{"formula": "SnReS4", "sg": "C2/m", "xc": "rVV10", "total magnetic moment per atom [μB/atom]": 0.15}